## As2Se3 [C2/m], -1.5% uniaxial strain along [010]
PBEsol+D3(BJ) results
remark: doubtful: the gap is so narrow that the bands may be crossed or inverted
calculated smallest direct gap: 0.391 eV
measured: unstrained As2Se3 (phase not stated): smallest direct gap 2.0 eV (single crystal, 300 K, optical absorption)

## As2SnSe5 [P1], lattice parameters set to Sb2SnSe5 values
r²SCAN+D3(BJ) results
calculated smallest direct gap: 1.520 eV

## hexagonal lithium zinc antimonide
r2SCAN results
formation energy: -0.46 eV/atom

## Bi4Y4Gd3La [C2/m]
PBEsol results
volume: 28.7 Å³/atom

## Ba2CuZnSn2 [P-6m2]
HSE06 results
remark: doubtful: it includes the strain energy of another functional's geometry
formation energy: -0.51 eV/atom

## In5Ag [P4/mmm]
optB88-vdW results
density of states within about 0.2 eV of the Fermi level: 0.448 states/eV per atom

## Ru2Ni [P-3m1]
PBEsol results
lowest optical phonon at the zone centre (negative if imaginary): 111.5 cm⁻¹
resistivity from phonons at 300 K (in the basal plane): 12.76 μΩ cm
resistivity from phonons at 300 K (along c): 19.84 μΩ cm
electron-phonon coupling constant λ: 0.671
electrons' mean free path at 300 K: 3.550 nm

## Hf3SSe5 [P31m]
HSE06+D3 results
calculated band gap: 1.25 eV

## tungsten digermanide [I4/mmm], (001)-plane biaxial strain: +1%
r2SCAN results
density of states within about 0.2 eV of the Fermi level: 0.196 states/eV per atom
mean Fermi velocity: 4.510 10⁵ m/s
energy relative to the unstrained cell: 3.855 meV/atom
mean in-plane stress, positive in tension: 4.110 GPa

## Ag2NiSi [I4/mmm]
MACE-MPA-0 (machine-learned potential) results
formation energy: 0.20 eV/atom

## Bi3Ga4Sb [P-43m]
mBEEF results
density of states within about 0.4 eV of the Fermi level: 0.092 states/eV per atom
energy of mixing from GaSb and GaBi in the F-43m structure: -8.206 meV/atom

## MgY2SiO6 [I4/m]
DSH results
calculated band gap: 6.54 eV